| formula | symmetry | method | E_form [eV atom⁻¹] |
|---|---|---|---|
| Cr3O8W | P2, monoclinic | r²SCAN+U | -2.23 |
| CsNi2As2 | I4/mmm | r²SCAN | -0.45 |